Simulation summary

| Compound | Symmetry | Theory | Result |
|---|---|---|---|
| ScHfCu6 | Pmm2 | r2SCAN | elastic stiffness constant C$_{11}$ 223 GPa; elastic stiffness constant C$_{12}$ 88.5 GPa; elastic stiffness constant C$_{13}$ 99.7 GPa; elastic stiffness constant C$_{22}$ 202 GPa; elastic stiffness constant C$_{23}$ 112 GPa; elastic stiffness constant C$_{33}$ 198 GPa |
| PdPt$_{4}$InGe (palladium platinum indium germanide) | #123 | r2SCAN | elastic stiffness constant C$_{11}$ 269 GPa; elastic stiffness constant C$_{12}$ 185 GPa; elastic stiffness constant C$_{13}$ 159 GPa; elastic stiffness constant C$_{33}$ 271 GPa; elastic stiffness constant C$_{44}$ 72.5 GPa; elastic stiffness constant C$_{66}$ 106 GPa |
| intermetallic Y$_{6}$Co$_{2}$Zn | #71 | r2SCAN | elastic stiffness constant C$_{11}$ 85.2 GPa; elastic stiffness constant C$_{12}$ 36.1 GPa; elastic stiffness constant C$_{13}$ 39.6 GPa; elastic stiffness constant C$_{22}$ 79.8 GPa; elastic stiffness constant C$_{23}$ 33.5 GPa; elastic stiffness constant C$_{33}$ 90.8 GPa |
| La5InSe8 | I-4 | r²SCAN+rVV10 | elastic stiffness constant C$_{16}$ 6.3 GPa |
| EuAt$_{2}$ | #164 | r²SCAN+rVV10 | elastic stiffness constant C$_{11}$ 26.0 GPa; elastic stiffness constant C$_{12}$ 6.7 GPa; elastic stiffness constant C$_{13}$ 7.9 GPa; elastic stiffness constant C$_{33}$ 19.5 GPa; elastic stiffness constant C$_{44}$ 6.3 GPa; elastic stiffness constant C$_{14}$ -3.1 GPa |
| elpasolite K$_{2}$NaAlF$_{6}$ | - | r2SCAN | elastic stiffness constant C$_{11}$ 107 GPa; elastic stiffness constant C$_{12}$ 28.2 GPa; elastic stiffness constant C$_{44}$ 30.4 GPa |
| Y$_{2}$TiIr$_{4}$Si$_{3}$ (yttrium titanium iridium silicide) | #115 | r2SCAN | elastic stiffness constant C$_{11}$ 263 GPa; elastic stiffness constant C$_{12}$ 155 GPa; elastic stiffness constant C$_{13}$ 142 GPa; elastic stiffness constant C$_{33}$ 268 GPa; elastic stiffness constant C$_{44}$ 59.0 GPa; elastic stiffness constant C$_{66}$ 104 GPa |
| Bi$_{14}$Mo$_{5}$O$_{36}$ (bismuth molybdenum oxide) | #5 | r2SCAN | elastic stiffness constant C$_{44}$ 40.5 GPa; elastic stiffness constant C$_{55}$ 36.7 GPa; elastic stiffness constant C$_{66}$ 21.7 GPa; elastic stiffness constant C$_{15}$ 7.0 GPa; elastic stiffness constant C$_{25}$ 2.7 GPa; elastic stiffness constant C$_{35}$ 2.2 GPa |
| intermetallic La$_{8}$Ag$_{2}$Zn | #12 | r2SCAN | elastic stiffness constant C$_{11}$ 56.2 GPa; elastic stiffness constant C$_{12}$ 17.6 GPa; elastic stiffness constant C$_{13}$ 24.2 GPa; elastic stiffness constant C$_{22}$ 48.1 GPa; elastic stiffness constant C$_{23}$ 29.3 GPa; elastic stiffness constant C$_{33}$ 40.5 GPa |
| BaSr$_{2}$RuO$_{6}$ (barium strontium ruthenium oxide) | #14 | r2SCAN | elastic stiffness constant C$_{46}$ -5.8 GPa |
| Ba$_{5}$Dy$_{8}$Zn$_{4}$O$_{21}$ (barium dysprosium zinc oxide) | #87 | r2SCAN | elastic stiffness constant C$_{11}$ 235 GPa; elastic stiffness constant C$_{12}$ 82.0 GPa; elastic stiffness constant C$_{13}$ 71.6 GPa; elastic stiffness constant C$_{33}$ 292 GPa; elastic stiffness constant C$_{44}$ 43.9 GPa; elastic stiffness constant C$_{66}$ 63.7 GPa |
| intermetallic SrMg$_{11}$Zn | #12 | r2SCAN | elastic stiffness constant C$_{46}$ 0.3 GPa |
| SrCa4Te5 | I4/mmm | r²SCAN+rVV10 | elastic stiffness constant C$_{11}$ 73.1 GPa; elastic stiffness constant C$_{12}$ 34.3 GPa; elastic stiffness constant C$_{13}$ 13.4 GPa; elastic stiffness constant C$_{33}$ 94.8 GPa; elastic stiffness constant C$_{44}$ 19.5 GPa; elastic stiffness constant C$_{66}$ 40.6 GPa |
| intermetallic Ag$_{6}$ZnGa$_{5}$ | #12 | r2SCAN | elastic stiffness constant C$_{11}$ 147 GPa; elastic stiffness constant C$_{12}$ 63.2 GPa; elastic stiffness constant C$_{13}$ 66.9 GPa; elastic stiffness constant C$_{22}$ 120 GPa; elastic stiffness constant C$_{23}$ 86.7 GPa; elastic stiffness constant C$_{33}$ 87.6 GPa |
| BaZrAs (barium zirconium arsenide) | #129 | r²SCAN+rVV10 | elastic stiffness constant C$_{11}$ 80.1 GPa; elastic stiffness constant C$_{12}$ 36.1 GPa; elastic stiffness constant C$_{13}$ 9.2 GPa; elastic stiffness constant C$_{33}$ 24.3 GPa; elastic stiffness constant C$_{44}$ 6.6 GPa; elastic stiffness constant C$_{66}$ 34.6 GPa |
| Bi2Pd(SeO3)4 | P21/c | r2SCAN | elastic stiffness constant C$_{44}$ 36.6 GPa; elastic stiffness constant C$_{55}$ 20.3 GPa; elastic stiffness constant C$_{66}$ 21.2 GPa; elastic stiffness constant C$_{15}$ -9.6 GPa; elastic stiffness constant C$_{25}$ 3.7 GPa; elastic stiffness constant C$_{35}$ 6.7 GPa |